First-principles data

[DFT (PBEsol)] ruthenium monoaluminide (RuAl) in Pm-3m, Ti randomly substituted for Al, 6% of Al sites, equivalent to 2.8 per 100 total lattice sites: typical spacing from one titanium atom to the closest other titanium atom = 4.68 angstrom, typical nearest-neighbor distance from Ti to Al = 2.96 angstrom, typical nearest-neighbor distance from Ti to Ru = 2.60 angstrom, typical spacing from one aluminum atom to the closest other aluminum atom = 2.97 angstrom, typical nearest-neighbor distance from Al to Ru = 2.58 angstrom, typical spacing from one ruthenium atom to the closest other ruthenium atom = 2.96 angstrom